crystal & symmetry & system & functional & remark & result \\
\hline
gas-phase DI channel e⁻ + SiBrI → 2e⁻ + SiBr⁺ + I & - & - & PBE0-D3(BJ)//ωB97X-D3(BJ) & not checked against measurements & thermodynamic threshold (T = 0 K) 10.33 eV \\
gas-phase dissociation RhCp(CNMe) → RhCp + CNMe & - & CNMe: methyl isocyanide & PBE0-D3(BJ)//ωB97X-D3(BJ) & not checked against measurements; a ground state's spin is unsure & BDE(0 K) 1.99 eV \\
Ru(acac)3 adsorbed on Ru(10-15) & - & acac: acetylacetonate & optB88-vdW//rev-vdW-DF2 & the same calculation in rev-vdW-DF2 missed its lab check & surface binding energy of the adsorbate, E_b (negative if bound) -5.63 eV; ΔE_form (ref. Ru(s), CH₄(g), H₂O(g), H₂(g)) 10.79 eV \\
scandium trialuminide & Pm3̄m, no. 221 & freestanding 1.02 nm (100) film, 5 atomic layers, both faces Al-terminated, with 6 Cl atoms/nm² adsorbed in an ordered layer on the top face & RPBE on rescaled r2SCAN geometries & this method missed its lab check on elements' work functions & WF (avg. of top and bottom faces) 4.16 eV \\
Si(110) covered with hydrogen except at the reacting site & - & band of the Si-H stretch of SiH bonded to Ge and two Si (one mode per cell) at the reacting site after the step Si2H6(g) → Si2H5* + H* (at two bonded surface atoms (bare Ge and bare Ge)), 1.3 nm² cell & r2SCAN+rVV10 & the product may have lower forms & mean bond length ⟨r⟩ of the stretching bonds 1.494 angstrom; Cartesian force constant of the bonded pair projected onto the bond axis 15.9 eV/Å² \\
rearranged configuration of a-Si₃N₄ with surface NH₂ and NH after HCl adsorption at 1.7 molecules/nm² & - & removal of one surface atom as NH3(g), 1.16 nm² cell & HSE06//r2SCAN+rVV10 & not checked against measurements; a rebuilt layer, which a real surface needn't reach; an upper bound; one patch of a glass that a learned potential made & E_rem, lowest value among the sites found, any ligands sourced from the surface 2.58 eV \\
the gas-phase reaction PMe2(OH) → PMe2 + OH & - & - & a collision-limit estimate on ωB97M-V//PBE0-D3(BJ) & not checked against measurements & log10 of an upper bound on the high-pressure rate constant in s⁻¹ at 200 °C -26.9; log10 of an upper bound on the high-pressure rate constant in s⁻¹ at 300 °C -19.1; log10 of an upper bound on the high-pressure rate constant in s⁻¹ at 400 °C -13.6 \\
gas-phase reaction GeMe3(NEt2) → GeMe3(NHEt) + C2H4 & - & - & PBE0-D3(BJ) & - & magnitude of the imaginary frequency at the transition state 915 1/cm; C-H distance of the breaking bond at the TS 1.718 angstrom; N-C distance of the breaking bond at the TS 1.557 angstrom; r‡(N···H), forming 1.139 angstrom \\
AlH₂I(ads) → AlH₂(ads) + I(ads) on Al-terminated Al₃Ti(110) & - & - & rev-vdW-DF2 & - & length of the breaking Al-I bond in the transition state 3.21 angstrom; magnitude of the imaginary frequency at the transition state in the rigid-slab approximation 34 1/cm; net Bader charge of the adsorbate at the transition state -1.15 e; ZPE correction to the forward barrier -0.03 eV \\
low-density amorphous structure of InGaZnO₄ at 5.24 grams per cubic centimetre & - & O atom (neighbours Ga at 1.75 Å (which has 4 O), Zn at 1.90 Å (4 O), In at 2.16 Å (4 O); 3.3 Å from the defect) at an O vacancy holding one H (charge -1; as H on metal; the missing O was bonded to 2 In and 2 Zn; nearest metals In at 1.7 Å, Zn at 1.8 Å, In at 2.1 Å, Zn at 2.3 Å and Ga at 3.4 Å) & LAK ΔSCF on r2SCAN geometries & not checked against measurements; a learned potential made the glass; it may ionize in a larger cell; metals trap two of the electrons, and in HSE06 such forms are almost never as stable as charge +1; without the cell's charged background, about 0.2 eV higher per unit of positive charge & O 1s core-level shift (CLS) from the mean O binding energy in the pristine film -0.48 eV \\
clean (111) surface of iridium & - & surface Ir atom (bonded to H and 9 Ir, and to B of the adsorbate; 0.1 Å above the adsorbate-free surface's top heavy atom; one of 2 alike) beside reacted B2H6 (split into B2H3 (on Ir) and 3 × H (on Ir)), coverage 0.98 per nm² & r2SCAN+rVV10 & other products may be lower & Ir–H bond length 1.71 angstrom; shortest Ir-Ir bond distance 2.70 angstrom; longest Ir–Ir bond length 2.79 angstrom; surface–adsorbate Ir–B bond length 2.12 angstrom \\
gaseous AlH2(NEtMe2) & - & name: (ethyldimethylamine)dihydridoaluminium & ωB97M-V without VV10//ωB97X-D3(BJ) & - & dipole moment 5.31 D \\